Computed values

formula; space group; case; functional; maximum atomic displacement in the host lattice [angstrom]
high-temperature tetragonal niobyl phosphate; -; neutral O_i, 28-atom host supercell; DFT-PBEsol; 0.515
In2Ga3As5 (indium gallium arsenide); P1; neutral As_i, 30-atom host supercell; DFT-PBEsol; 1.470
thallium indium sulfide-II; -; neutral Cu_i, 28-atom host supercell; DFT-PBEsol; 0.700
WMo3Se5Te3; P3m1; neutral H_i, 36-atom host supercell; rev-vdW-DF2; 0.082
Ni2GeSi; Pmm2; neutral H interstitial, 32-atom cell; DFT-PBE; 0.278
D024 ThPd3; -; neutral H_i, 32-atom host supercell; DFT-r2SCAN; 0.086
MgCdZn2S4 (magnesium cadmium zinc sulfide); P3m1; neutral F_i, biaxial ε_∥ = +1.5% on (0001), 32 atoms/cell; DFT-PBEsol; 0.267
CaMgTe2 (calcium magnesium telluride); P3m1; neutral Mg_i, biaxial ε_∥ = +1.2% on (0001), 36 atoms/cell; DFT-PBEsol; 0.362
HInO2; Pmn21; neutral F_i, 32-atom host supercell; DFT-r2SCAN; 0.496
rock-salt ScN; Fm-3m; neutral N interstitial, 32-atom cell; DFT-PBE; 0.603
rock salt cadmium monoxide; -; neutral Cu_i, 32-atom host supercell; DFT-r2SCAN; 0.372
GaAlN2 (gallium aluminum nitride); P3m1; neutral Ga_i, 36-atom host supercell; DFT-PBEsol; 0.866
Ga13C2; R-3m; neutral H interstitial, 30-atom cell; DFT-PBEsol; 1.284
Ti2CN; Pmm2; neutral N_i, 32-atom host supercell; DFT-PBE; 1.266
HfZr3O8 (hafnium zirconium oxide); I-42m; neutral Zr_i, 24-atom host supercell; DFT-PBE; 0.260
PtPdTe4 (platinum palladium telluride); P21/c; neutral Ar_i, 24-atom host supercell; DFT-r2SCAN; 2.649